DFT results

Q: What does r²SCAN-D4//ωB97X-D3(BJ) give for the gas-phase dissociative electron attachment e⁻ + C4F10 → n-C4F9 + F⁻ (parent molecule: decafluorobutane) (remark: not checked against measurements)?
A: The thermochemical reaction threshold ΔE(0 K) is 1.85 eV.

Task: estimate the B2GP-PLYP-D3(BJ)//ωB97X-D3(BJ) result for the gas-phase dissociative electron attachment e⁻ + IrF(CO)2 → IrF(CO)⁻ + CO (remark: not checked against measurements).
Answer: thermochemical reaction threshold ΔE(0 K) -0.47 eV

Task: estimate the r²SCAN-D4//ωB97X-D3(BJ) result for the gas-phase dissociative ionization e⁻ + IrCp(PMe3) → IrCp + PMe3⁺ + 2 e⁻ (remark: not checked against measurements).
Answer: thermochemical reaction threshold ΔE(0 K) 10.57 eV

Task: estimate the B2GP-PLYP-D3(BJ)//ωB97X-D3(BJ) result for the gas-phase dissociative electron attachment e⁻ + Si(iBu)Cl2 → Si(iBu)Cl + Cl⁻ (remark: not checked against measurements).
Answer: thermochemical reaction threshold ΔE(0 K) -0.09 eV

Task: estimate the B2GP-PLYP-D3(BJ)//ωB97X-D3(BJ) result for ion-pair production in the gas phase (e + CuCl(N₂) → Cu(N₂)⁺ + Cl⁻ + e) (remark: not checked against measurements).
Answer: thermochemical reaction threshold ΔE(0 K) 8.06 eV

Task: estimate the r²SCAN-D4//ωB97X-D3(BJ) result for the gas-phase ion-pair formation e⁻ + PF3 → PF2⁺ + F⁻ + e⁻ (remark: not checked against measurements).
Answer: thermochemical reaction threshold ΔE(0 K) 11.26 eV

Q: What does r²SCAN-D4//ωB97X-D3(BJ) give for the gas-phase dissociative electron attachment e⁻ + In(OMe)3 → In(OMe)2 + OCH3⁻ (remark: not checked against measurements)?
A: The thermochemical reaction threshold ΔE(0 K) is 1.11 eV.

Q: What does PBE0-D3(BJ)//ωB97X-D3(BJ) give for the gas-phase dissociative electron attachment e⁻ + i-C3F7 → CF3CF + CF3⁻ (parent molecule: heptafluoroisopropyl radical) (remark: not checked against measurements)?
A: The thermochemical reaction threshold ΔE(0 K) is 2.40 eV.

Q: What does ωB97M-V//ωB97X-D3(BJ) give for the gas-phase ion-pair formation e⁻ + Fe(C4H6)(CO)2 → Fe(CO)2⁻ + 1,3-C4H6⁺ + e⁻ (ligand: butadiene) (remark: not checked against measurements; a ground state's spin is unsure; spin-contaminated)?
A: The thermochemical reaction threshold ΔE(0 K) is 9.83 eV.

Task: estimate the ωB97M-V//ωB97X-D3(BJ) result for the gas-phase dissociative electron attachment e⁻ + GaEt3 → GaEt2 + C2H5⁻ (remark: not checked against measurements).
Answer: thermochemical reaction threshold ΔE(0 K) 3.24 eV

Q: What does ωB97M-V//ωB97X-D3(BJ) give for the gas-phase dissociative ionization e⁻ + TaEtCl2 → TaEtCl + Cl⁺ + 2 e⁻ (remark: not checked against measurements; a ground state's spin is unsure)?
A: The thermochemical reaction threshold ΔE(0 K) is 17.65 eV.

Q: What does B2GP-PLYP-D3(BJ)//ωB97X-D3(BJ) give for the gas-phase dissociative electron attachment e⁻ + IrCp(PMe3) → Ir(PMe3) + Cp⁻ (remark: not checked against measurements)?
A: The thermochemical reaction threshold ΔE(0 K) is 1.36 eV.

Task: estimate the ωB97M-V//ωB97X-D3(BJ) result for the gas-phase dissociative ionization e⁻ + AlH(OMe)2 → AlH(OMe) + OCH3⁺ (rearranged) + 2 e⁻ (remark: not checked against measurements).
Answer: thermochemical reaction threshold ΔE(0 K) 12.12 eV

Q: What does CCSD(T)//ωB97X-D3(BJ) give for the gas-phase dissociative electron attachment e⁻ + TMDSO → CH3SiHOSiH(CH3)2 + CH3⁻ (parent molecule: 1,1,3,3-tetramethyldisiloxane) (remark: not checked against measurements)?
A: The thermochemical reaction threshold ΔE(0 K) is 3.91 eV.

Q: What does CCSD(T)//ωB97X-D3(BJ) give for the gas-phase dissociative electron attachment e⁻ + SnH3Ph → SnH2Ph⁻ + H (remark: not checked against measurements)?
A: The thermochemical reaction threshold ΔE(0 K) is 1.15 eV.

Task: estimate the r²SCAN-D4//ωB97X-D3(BJ) result for the gas-phase ion-pair formation e⁻ + MoO2Br → MoO2⁺ + Br⁻ + e⁻ (remark: not checked against measurements).
Answer: thermochemical reaction threshold ΔE(0 K) 9.36 eV